With scalar-relativistic LDA, we obtain for the Na–As pair (neutral atoms, isolated) (lowest-energy state found, with respect to the isolated atoms) (remark: not checked against measurements) a V(r = 0.2 Å) of 6945.8 eV, a V(r = 0.25 Å) of 4408.4 eV, a V(r = 0.3 Å) of 2887.8 eV, a V(r = 0.35 Å) of 1957.1 eV, a V(r = 0.4 Å) of 1367.4 eV and a V(r = 0.45 Å) of 983.8 eV.